Sr2NiSbO6 (Fm-3m) by TM → N(E) within ~0.4 eV of EF 0.161 states/eV per atom
Ta2N (P-31m), O-on-N substitution (site 2 of 2), 11.1% O by r²SCAN → N(E) within ~0.4 eV of EF 0.389 states/eV per atom